First-principles data

| Crystal | Space group | System | Functional | Remark | Result | measured |
|---|---|---|---|---|---|---|
| Ti2Ru6B | Fm-3m | - | DFT-HSE06 | - | calculated bandgap 0.00 eV | - |
| CaLa2SnN | P4/mmm | - | PET-MAD-S 1.6 (machine-learned potential) | without LO-TO splitting | highest phonon wavenumber at q = 0 (without LO–TO splitting) 300 cm^-1 | - |
| ScZrN2 | P4/mmm | - | AM05 | - | D(E) averaged from about 0.2 eV below to about 0.2 eV above EF 0.223 states/eV per atom; mean carrier speed at the Fermi energy 8.697 10⁵ m/s | - |
| Au2HPS4 | P1 | - | DFT-r2SCAN | - | average high-frequency dielectric constant 4.831; long-wavelength index of refraction (isotropic average) 2.198 | - |
| BiSbIn2O6 | R3 | - | DFT-HSE06 | doubtful | hole effective mass (harmonic mean over directions) 4.024 m0 | - |
| CsNa2F3 | Immm | - | DFT-r2SCAN | - | static dielectric constant κ 6.4 | - |
| Sb3AsNb4O16 | P1 | - | DFT-HSE06 | - | lowest q = 0 optical phonon frequency ν_opt (minus sign if imaginary) 63.25 cm^-1 | - |
| YGaGe2 | P4/mmm | - | PBEsol+SOC | - | D(E) averaged from about 0.2 eV below to about 0.2 eV above EF 0.375 states/eV per atom | - |
| AlAsTe2 | R3m | on the lattice of TlAsTe2 | DFT-PBEsol | - | D(E) averaged from about 0.2 eV below to about 0.2 eV above EF 0.205 states/eV per atom; mean carrier speed at the Fermi energy 4.874 10⁵ m/s | - |
| Hf3GeC | Cmcm | - | DFT-r2SCAN | - | ρ 12.34 g/cm3; avg. NN distance rNN 2.373 Å; a-axis lattice constant 3.455 Å; unit cell dimension b 11.09 Å; lattice constant c 8.711 Å; ⟨dNN⟩ (Ge site, 8-fold coordination) 2.819 Å | - |
| Sc6NiRu2Ir3 | C2/m | +1% uniaxial strain along [010] | DFT-r2SCAN | - | largest Ir–ligand distance in the first coordination shell 2.775 Å; strain averaged over the two transverse directions -0.272 % | - |
| HgCd3Se3Te | P3m1 | - | DFT-HSE06 | without LO-TO splitting | highest phonon wavenumber at q = 0 (without LO–TO splitting) 187 cm^-1 | - |
| SrNiSnN | P4/nmm | - | DFT-PBEsol | - | Hill-averaged shear modulus GH 29.83 GPa; Hill Young's modulus EH 80.72 GPa; elastic stiffness coefficient c11 123.0 GPa; elastic stiffness coefficient c12 65.93 GPa; elastic stiffness coefficient c13 67.76 GPa; elastic stiffness coefficient c33 190.6 GPa | - |
| VW3 | P4/mmm | - | WC | - | D(E) averaged from about 0.2 eV below to about 0.2 eV above EF 0.396 states/eV per atom; mean carrier speed at the Fermi energy 7.146 10⁵ m/s | - |
| Pt4Si | I4/m | - | DFT-r2SCAN | - | ρ 17.62 g/cm3; avg. NN distance rNN 2.365 Å; a-axis lattice constant 5.825 Å; lattice constant c 4.491 Å; ⟨dNN⟩ (Si site, 12-fold coordination) 2.798 Å | - |
| Y3RhAl3Sn2 | P-62m | - | DFT-r2SCAN | - | resistivity ρ at 300 K 35.0 micro-ohm cm | - |
| Gd2BiO2 | I4/mmm | +2% biaxial strain in the (001) plane | DFT-r2SCAN | without LO-TO splitting | highest phonon wavenumber at q = 0 (without LO–TO splitting) 483 cm^-1 | - |
| ZrHf2S3Se3 | P3m1 | - | rVV10 | - | elastic stiffness coefficient c13 11.38 GPa; elastic stiffness coefficient c33 42.65 GPa; elastic stiffness coefficient c44 10.34 GPa; isotropic Poisson ratio (VRH) 0.239 | - |
| ZrAuAg4 | P6/mmm | on the lattice of ZrAuZn4 | DFT-r2SCAN | - | calculated bandgap 0.00 eV | - |
| InVO4 | Cmcm | +2.25% shear strain between [010] and [001] | DFT-r2SCAN | - | lowest q = 0 optical phonon frequency ν_opt (minus sign if imaginary) 107.4 cm^-1 | - |
| CaAg3Si2 | Cmmm | - | DFT-PBEsol | - | lowest q = 0 optical phonon frequency ν_opt (minus sign if imaginary) 50.56 cm^-1 | - |
| RbNaAg2Te2 | P-3m1 | - | DFT-PBEsol | - | θD from the mean sound velocity 175.6 K | - |
| W2V2Si3Ge | Pm | - | r2SCAN+SOC | - | atomic volume 14.3 A^3/atom | - |
| TiPtAl | P63/mmc | +2.4% uniaxial strain along [11-20] | DFT-r2SCAN | - | D(E) averaged from about 0.2 eV below to about 0.2 eV above EF 0.615 states/eV per atom; strain energy Es 6.117 meV atom⁻¹; uniaxial tensile stress (negative in compression) 5.260 GPa | - |
| chalcopyrite-type ZnSnSb2 | - | +1.2% biaxial strain in the (001) plane | DFT-r2SCAN | - | a-axis lattice constant 6.387 Å; lattice constant c 12.52 Å; ρ 5.559 g/cm3; avg. NN distance rNN 2.705 Å; shortest Sn–neighbor distance in the first coordination shell 2.843 Å; largest Sn–ligand distance in the first coordination shell 2.843 Å | unstrained ZnSnSb2 (chalcopyrite, I-42d): a = 6.273, c = 12.546 Å (298 K), density 5.752 g/cm³ (X-ray) |
| LaAuAl5 | P4/mmm | - | SCAN+rVV10 | - | D(E) averaged from about 0.2 eV below to about 0.2 eV above EF 0.275 states/eV per atom | - |
| KSeO4 | P-1 | - | DFT-HSE06 | - | calculated minimum direct band gap 5.733 eV | - |
| Cd4Zn2SeS3Te2 | C2 | - | r2SCAN+D4 | - | heat of formation -0.72 eV atom⁻¹ | - |
| SrGaPO | P3m1 | - | DFT-PBEsol | - | hole effective mass (harmonic mean over directions) 0.254 m0; Hill-averaged shear modulus GH 39.85 GPa; Hill Young's modulus EH 101.4 GPa; elastic stiffness coefficient c11 146.8 GPa; elastic stiffness coefficient c12 49.30 GPa | - |
| ScAl3N4 | P3m1 | +0.5% biaxial strain in the (0001) plane | vdW-DF2 | - | atomic volume 12.0 A^3/atom | - |
| chalcopyrite Ga0.5Al0.5N | - | - | DFT-HSE06 | - | calculated minimum direct band gap 4.278 eV | - |
| ZrPtNi4 | F-43m | at 2.5 GPa | HSE12s | - | calculated bandgap 0.00 eV | - |